Simulation summary

* Sr15LaBiCr15O64 [P-4], compare: mixture: PBEsol against the same mixture relaxed again formation energy with respect to competing phases (PBEsol) 32 meV per atom